First-principles data

| crystal | system | functional | remark | result |
|---|---|---|---|---|
| amorphous WO₃ network | reaction W-O + HF → W-F + H-O of one molecule with one W-O bond, mean over 3 typical bonds | r²SCAN+rVV10 | this method missed its lab check on reaction energies; a learned potential made the glass; its cells are open ones, with large voids; the search is unsure in glasses with a metal; at some sites the attacked bond doesn't fully break | reaction energy (from the free gas and the empty glass, negative if favourable) -0.13 eV |
| the reaction Al(CH3CH(CH2)CH3)I* → AlI* + CH3CH(CH2)CH3* on Al/Cu-terminated θ-CuAl2(101) | - | optB88-vdW//rev-vdW-DF2 | this method puts whole depositions too far uphill | reaction energy (each species adsorbed separately) 0.23 eV |
| CH₃OH* → CH₃* + OH* on Mo(321) precovered with 6.3 Br atoms/nm² | 1.11 nm² cell | rev-vdW-DF2 | not checked against measurements | reaction energy (each species adsorbed separately) -1.45 eV |
| N₂H₄* dissociation to NH₂NH* + H* on CO/Rh(111) with 9.9 CO species/nm² | 1.01 nm² cell | r²SCAN+rVV10//rev-vdW-DF2 | not checked against measurements; the slab's lower magnetic state isn't used | reaction energy (each species adsorbed separately) 0.29 eV |
| CCHCC* → CCCC* + H* on Al/Ru-terminated RuAl(110) | - | rev-vdW-DF2 | not checked against measurements | reaction energy (each species adsorbed separately) 0.18 eV |
| Si0.5Ge0.5(100)-(2×1), with one H on each dimer atom | etch step (*Si)SiH3 → *SiH + SiH2(g) (SiH2 leaving; once the site has reacted with 2 H2), at the Si that starts bonded to H at 1.48, H at 1.49, H at 1.49 and Si at 2.35 Å, whose 1.48 Å bond breaks, whose 2.35 Å bond breaks, 1.22 nm² cell | RPBE//r²SCAN+rVV10 | r2SCAN+rVV10 missed its lab check on desorption; may include the relief of strain in an etched pit; one random arrangement of the alloy | reaction energy (to the separated products) 2.09 eV |
| surface reaction Pt(acac)2(ads) + H(ads) → Pt(acac)(ads) + Hacac(ads) on Pt(111) | Hacac: acetylacetone (enol), acac: acetylacetonate | optB88-vdW//rev-vdW-DF2 | this method puts whole depositions too far uphill | reaction energy (each species adsorbed separately) 0.24 eV |
| Si₂H₆* dissociation into SiH₃SiH₂* and H* on Si-terminated Mo₃Si(110) with 17.7 preadsorbed F atoms per nm² | 1.35 nm² cell | optB88-vdW//rev-vdW-DF2 | not checked against measurements; the surface itself rearranges; it may split as it lands; the layer rearranges into a higher form than its reference, and a lower one may exist; an adsorbed state may be short-lived | reaction energy (each species adsorbed separately) 1.45 eV |
| amorphous Si₃N₄ with F and NH surface densities of 4.3 and 4.3 nm⁻², respectively | etch step (*N)2(*NH)SiF + H2O(g) → (*N)(*NH)SiF(OH) + *NH (H2O breaking the Si-N back bond (to *N)), at the Si that starts bonded to F at 1.59, N at 1.69, N at 1.80 and N at 1.84 Å, whose 1.84 Å bond breaks, 1.16 nm² cell | RPBE//r²SCAN+rVV10 | not checked against measurements; its edge-sharing tetrahedra may be unusually reactive; one patch of a glass that a learned potential made; one site of one small amorphous model; the surface is metastable, as it has a lower form | reaction energy (from the separated reactants to the product) -1.36 eV |
| 4H-SiC(0001) with an adlayer of H | reaction Cl(g) + H* → HCl(g) (abstraction by a radical) at a surface Si atom, 0.98 nm² cell | RPBE//r²SCAN+rVV10 | not checked against measurements | reaction energy (from the separated reactants to the separated products) -0.79 eV; reaction energy (from the separated reactants to the adsorbed products, before desorption) -0.79 eV; desorption energy of the gaseous product 0.01 eV |
| reaction Si2H6* → 2 SiH3* on Si-terminated tetragonal MoSi2(112) precovered with 1.8 C6H6 per nm² | 1.65 nm² cell | r²SCAN+rVV10//rev-vdW-DF2 | not checked against measurements; an adsorbed state may be short-lived | reaction energy (each species adsorbed separately) -0.84 eV |
| Mo(NH₂)(CO)₄* dissociation to Mo(NH)(CO)₄* and H* on the Mo/N termination of β-Mo₂N(001) | - | r²SCAN+rVV10//rev-vdW-DF2 | this method puts whole depositions too far uphill; a ligand is bound by another atom than usual | reaction energy (each species adsorbed separately) 0.41 eV |
| elementary step Si₃H₈* → SiH₃SiH₂* + SiH₃* on CoSi(100) (Co/Si termination) precovered with 1.3 N,N'-diisopropylacetamidinate per nm² | 1.56 nm² cell, iPr-amd: N,N'-diisopropylacetamidinate | rev-vdW-DF2 | not checked against measurements; an adsorbate has partly split; an adsorbed state may be short-lived; it may split as it lands | reaction energy (each species adsorbed separately) -0.87 eV |
| GaP(110) at zero adsorbate coverage | etch step (*F)(*PF)GaF2 → the surface without it + GaF3(g) (GaF3 leaving; once the site has reacted with 3 F2), 1.25 nm² cell | rev-vdW-DF2//r²SCAN+rVV10 | not checked against measurements | reaction energy (to the separated products) 1.56 eV; desorption energy of the gaseous product 1.62 eV |
| reaction CH₃CH₂OH* → CH₃CH₂O* + H* on Ru(0001) precovered with 0.6 p-cymene per nm² | 1.59 nm² cell, cymene: p-cymene | RPBE//rev-vdW-DF2 | not checked against measurements | reaction energy (each species adsorbed separately) -0.46 eV |
| elementary step NH₂(ads) + O(ads) → NH(ads) + OH(ads) on η2-CuAl(001) (Al/Cu termination, axes b < c < a) | - | RPBE//rev-vdW-DF2 | not checked against measurements | reaction energy (each species adsorbed separately) 0.76 eV |